Simulation summary

Compound, Case, Method, Remark, Result
vacuum-separated ZrO2 (110) slab containing 12 cation planes and constructed from the tetragonal structure (space group P42/nmc), "clean slab, indexed to a 3.6 × 3.6 × 5.2 Å bulk cell", r2SCAN on r2SCAN+rVV10 geometries, not checked against measurements, energy of the parent bulk crystal relative to the bulk monoclinic (P21/c) phase 79.8 meV per cation
(110)-twinned MnP-type NiSi with Si replaced by Al at the twin boundary, 1.47 solute atoms/nm², RPBE, not checked against measurements, "E_seg (best site, relative to the matching site in bulk NiSi, negative if bound) -0.29 eV"
dissociation of MoCl2I into MoClI and Cl in the gas phase, -, B2GP-PLYP-D3(BJ)//ωB97X-D3(BJ), not checked against measurements, bond dissociation energy at 0 K 3.97 eV
gas-phase EI fragmentation GeH(CF3) + e⁻ → [Ge(CF3)]⁺ (rearrangement ion) + H + 2e⁻, -, r2SCAN-D4//ωB97X-D3(BJ), not checked against measurements, 0 K thermochemical threshold energy 10.21 eV
CH2C(O)CHC(C)O adsorbed on Ru(0001), -, r2SCAN+rVV10//rev-vdW-DF2, the same calculation in rev-vdW-DF2 missed its lab check, "energy of formation from CH4(g), H2O(g) and H2(g) 5.58 eV"
the gas-phase ion-pair formation e⁻ + IrCp(CO)(PH3) → IrCp(PH3)⁻ + CO⁺ + e⁻, -, r2SCAN-D4//ωB97X-D3(BJ), not checked against measurements, 0 K thermochemical threshold energy 16.15 eV
initially unpassivated cubic TaN(100) with chlorine adsorbed to an areal density of 7.8 atoms/nm², "removal of one surface atom as TaCl(g), 0.77 nm² surface cell", r2SCAN+rVV10, not checked against measurements; an upper bound; r2SCAN+rVV10's magnetism here may be an artefact; the starting surface has a lower form, "ΔE_removal at the most favorable site found, with any ligands drawn from the surface 7.90 eV"
w-AlN:Er with Er at 16.7% of cation sites, "cell and ions relaxed to zero stress, single Al40Er8N48 SQS cell", HSE06 on r2SCAN+rVV10 geometries, this method missed its lab check; 4f levels left out, calculated energy band gap (counting any defect levels) 4.7 eV
gas-phase dissociative ionization e⁻ + InMe2(NMe3) → InMe2⁺ + NMe3 + 2 e⁻, -, B2GP-PLYP-D3(BJ)//ωB97X-D3(BJ), not checked against measurements, 0 K thermochemical threshold energy 6.50 eV
"a-InGaZnO4 (low density, 4.75 g/cc)", "Ga atom (bonded to 4 O; 3.05 Å from the defect) at interstitial H (charge -1; as a hydroxyl; nearest metals Ga at 2.3 Å, In at 2.6 Å, Zn at 3.0 Å, Ga at 3.1 Å and In at 3.1 Å)", HSE06 on r2SCAN geometries, "such values missed their lab check; a learned potential made the glass; metals trap two of the electrons, and in HSE06 such forms are almost never as stable as charge +1", ⁷¹Ga quadrupole coupling constant (C_Q) -14.3 MHz
"slab model of the orthorhombic Pca21 HfO2 (101) surface (free-standing, 4 cation layers)", "polar along c, each face carrying 3 H2O per 36 Å² cell, with 1 H⁺ fewer on the positive face and 1 more on the negative face", HSE06 on r2SCAN+rVV10 geometries, this method missed its lab check; sensitive to the arrangement of H; the k-mesh can miss a band edge, E_vac − E_VBM(bulk) at the positive polar surface 7.60 eV; ionization energy from the bulk VBM at the negative polar surface 6.34 eV
p(2×2) asymmetric-dimer reconstruction of clean Si(100), "C atom (in C2H6Ga; bonded to 3 H and Ga; one of 2 alike) of reacted GaMe3 (split into C2H6Ga (on Si) and CH3 (on Si)), θ = 0.85 nm⁻²", r2SCAN ΔSCF on r2SCAN+rVV10 geometries, "its lab check passed, but had no case like this; other products may be lower", "C 1s core ionization energy (relative to the vacuum level of the surface with no adsorbate, calibrated using one experimental peak) 288.87 eV"